{"compound": "a-HfF4", "system": "reaction Hf* + 4 F* + CH4(g) → Hf vacancy + HfF3(CH3)(g) + HF(g) at a top Hf atom (originally bonded to 6 F), periodic surface cell, 1.39 nm² in area", "method": "r2SCAN+rVV10", "remark": "this method missed its lab check on which materials etch; one site of one small amorphous model", "overall reaction energy per atom removed [eV]": 5.27}
{"compound": "In2O3 bulk", "space_group": "Ia-3", "system": "etch reaction 1/2 In2O3(s) + 3 HCl(g) + 2 PEt3(g) → InCl3(PEt3)2(g) + 1.5 H2O(g)", "method": "r2SCAN+rVV10", "overall reaction energy per atom removed [eV]": -2.86}
{"compound": "(0001) facet of LaF3", "system": "reaction La* + 3 F* + Zn(C2H5)2(g) → La vacancy + LaF2(C2H5)(g) + ZnF(C2H5)(g) at a top La atom (originally bonded to 9 F), periodic surface cell, 1.33 nm² in area", "method": "RPBE//r2SCAN+rVV10", "remark": "r2SCAN+rVV10 missed its lab check on which materials etch", "overall reaction energy per atom removed [eV]": 4.55}
{"compound": "CoCl2 bulk", "space_group": "R-3m", "system": "etch reaction CoCl2(s) + 2 HI(g) → CoI2(g) + 2 HCl(g)", "method": "ωB97M-V//r2SCAN+rVV10", "remark": "only r2SCAN+rVV10 has a lab check's verdict", "overall reaction energy per atom removed [eV]": 2.06}
{"compound": "fluorinated m-HfO2(-111) with 18.3 F/nm²", "system": "reaction Hf* + 4 F* + 2 SiH4(g) → Hf vacancy + HfH2F2(g) + 2 SiH3F(g) at a top Hf atom (originally bonded to already come out onto the surface, 6.3 Å from its site, and has 6 F), surface: rebuilt, cell area: 1.31 nm²", "method": "RPBE//r2SCAN+rVV10", "remark": "r2SCAN+rVV10 missed its lab check on which materials etch; the surface has many rebuilt forms, and lower ones may exist; the surface is metastable, as it has a lower form", "overall reaction energy per atom removed [eV]": 3.26}
{"compound": "GaF3 bulk", "space_group": "R-3c", "system": "etch reaction GaF3(s) + 3 HCOOH(g) → Ga(HCOO)3(g) + 3 HF(g)", "method": "rev-vdW-DF2//r2SCAN+rVV10", "remark": "only r2SCAN+rVV10 has a lab check's verdict", "overall reaction energy per atom removed [eV]": 1.69}
{"compound": "five-coordinate site of α-AlF3(01-12)", "system": "reaction Al* + 3 F* + 2 THF(g) → Al vacancy + AlF3(THF)2(g) at a top Al atom (originally bonded to 5 F), periodic surface cell, 1.92 nm² in area", "method": "rev-vdW-DF2//r2SCAN+rVV10", "remark": "not checked against measurements", "overall reaction energy per atom removed [eV]": 2.50}
{"compound": "MgO bulk", "space_group": "Fm-3m", "system": "etch reaction MgO(s) + 2 CH3OH(g) → Mg(OCH3)2(g) + H2O(g)", "method": "rev-vdW-DF2//r2SCAN+rVV10", "remark": "only r2SCAN+rVV10 has a lab check's verdict", "overall reaction energy per atom removed [eV]": 2.92}
{"compound": "β-ZrF4 (100) surface", "system": "reaction Zr* + 4 F* + 3 Hhfac(g) → Zr vacancy + ZrF(hfac)3(g) + 3 HF(g) at a top Zr atom (originally bonded to 6 F), periodic surface cell, 1.54 nm² in area", "method": "ωB97M-V//r2SCAN+rVV10", "remark": "r2SCAN+rVV10 missed its lab check on which materials etch", "overall reaction energy per atom removed [eV]": 2.85}
{"compound": "bulk ZnO", "space_group": "P63mc", "system": "etch reaction ZnO(s) + 2 HCl(g) + 2 NH3(g) → ZnCl2(NH3)2(g) + H2O(g)", "method": "RPBE//r2SCAN+rVV10", "remark": "only r2SCAN+rVV10 has a lab check's verdict", "overall reaction energy per atom removed [eV]": -2.00}
{"compound": "fluorinated rutile SnO2(110), with 9.3 F per nm²", "system": "reaction Sn* + 4 F* + SiH4(g) → Sn vacancy + SnHF3(g) + SiH3F(g) at a top Sn atom (originally bonded to 5 O and 1 F), 1.29 nm² cell", "method": "HSE06-D3(BJ)//r2SCAN+rVV10", "remark": "r2SCAN+rVV10 missed its lab check on which materials etch; sensitive to the slab's thickness", "overall reaction energy per atom removed [eV]": 4.67}
{"compound": "fluorinated α-Al2O3 (0001) surface with an F coverage of 10.2 nm⁻²", "system": "reaction Al* + 3 F* + Ga(NMe2)3(g) → Al vacancy + AlF2(NMe2)(g) + GaF(NMe2)2(g) at a top Al atom (originally bonded to 3 F and 3 O), surface: rebuilt, cell area: 1.37 nm²", "method": "RPBE//r2SCAN+rVV10", "remark": "r2SCAN+rVV10 missed its lab check on which materials etch; the starting site has a lower form; the surface has many rebuilt forms, and lower ones may exist", "overall reaction energy per atom removed [eV]": 2.86}